First-principles data

## B2H6 adsorbed on bare GaAs(110), coverage 0.74 per nm², intact
r²SCAN+rVV10 results
shortest bond from adsorbate H to surface Ga: 2.11 Å
largest change in B-H bond length on adsorption: 0.021 Å